At the r²SCAN level, Pd2Au7 (P-31m) shows an energy of formation of -0.07 eV/atom.
According to PET-OMat-S (machine-learned potential), CdAl2SeTe3 (P1) has an energy of formation of -0.55 eV/atom.
At the PBEsol level, Cd4SSe2Te (Amm2) shows an energy of formation of -0.51 eV/atom.
At the PBEsol level, Ba2Sc2Ag2Te5Se (Amm2) shows an energy of formation of -1.21 eV/atom.
According to HSE06, Sn3CSi (R3m) has an energy of formation of 0.62 eV/atom.
According to MACE-MPA-0 (machine-learned potential), Sc2PdAg (P4/mmm) has an energy of formation of -0.59 eV/atom.
According to N12, BaNiIn (P63/mmc) has an energy of formation of -0.06 eV/atom.
At the r²SCAN level, Cs2HgClBr3 (Immm) shows an energy of formation of -1.58 eV/atom.
According to r²SCAN, TiZr2S2Se4 (C2/m) (remark: doubtful: it includes the strain energy of another functional's geometry) has an energy of formation of -1.55 eV/atom.
At the r²SCAN level, Zn2SnSe4 (P-42m) shows an energy of formation of -0.64 eV/atom.
At the r²SCAN level, CuHg2AlTe4 (Cm) shows an energy of formation of -0.27 eV/atom.
According to r²SCAN, Sm2Ag2ZnHgGa4 (C222) has an energy of formation of -0.43 eV/atom.